Calculated properties

We ran r2SCAN on the (10-11) surface plane of Zr5Sn3P in P6_3/mcm, No. 193 (a half-occupied layer of Zr2P termination above ZrSn) and found that its average surface stress (fxx + fyy)/2 (positive in tension) is 1.3 N/m.
We ran r2SCAN on the (001) surface plane of monoclinic titanium monoxide (a half-occupied layer of O termination above TiO) and found that its average surface stress (fxx + fyy)/2 (positive in tension) is 0.7 N/m.
When the (201) surface plane of Sc2Ni2In in P4/mbm, No. 127 (Ni termination above Sc) is calculated with r2SCAN, the average surface stress (fxx + fyy)/2 (positive in tension) is 1.1 N/m.
We ran r2SCAN on the (112) surface plane of YWN2 in Pnma, No. 62 (N termination above N and YW) and found that its average surface stress (fxx + fyy)/2 (positive in tension) is 2.0 N/m.